awaruite (FeNi3), (111) face, 6.0 Å thick film / PBEsol / net magnetic moment μ: 1.27 μB per atom
Fe2Cr, (10-10)-oriented film, film thickness ~10 Å, {211}-oriented with respect to the parent cubic axes, Ru in place of the outermost Fe / WC (remark: doubtful) / net magnetic moment μ: 0.65 μB per atom
BiMn2As(11-20) slab (P-6m2, no. 187), 3.8 Å thick film / WC / net magnetic moment μ: 1.56 μB per atom
VTiO4 (P-421m, no. 113) / vdW-DF-cx / net magnetic moment μ: 0.17 μB per atom